Calculated properties

[r²SCAN] amorphous-phase InGaZnO4, In atom (neighbours O at 2.08, 2.11, 2.12, 2.19 and 2.27 Å; nearest metal Ga at 2.93 Å; 5.14 Å from the defect) at an O vacancy (charge +1; the missing O was bonded to 1 In, 2 Ga and 1 Zn; nearest metals Ga at 2.0 Å, In at 2.4 Å, Ga at 2.5 Å, Ga at 2.8 Å and Zn at 2.9 Å) (remark: not checked against measurements; a learned potential made the glass; it may ionize in a larger cell; this method's Ga and In couplings were 30 to 70% too small in two measured radicals; the isotropic part lacks core polarization; this form is never the stable one in HSE06): a_iso(¹¹⁵In) = 140 MHz, smallest-magnitude eigenvalue of the In-115 hyperfine matrix = 136 MHz, ¹¹⁵In hyperfine coupling tensor principal component (intermediate in magnitude) = 136 MHz, ¹¹⁵In hyperfine interaction along the principal axis of strongest coupling = 148 MHz